Task: estimate the r2SCAN result for MoBe3 (Pm-3m).
Answer: shear modulus 142 GPa and elastic modulus (E) 335 GPa

Q: What does r2SCAN give for Rh2GaAs (Pmn21)?
A: The bulk modulus is 167 GPa.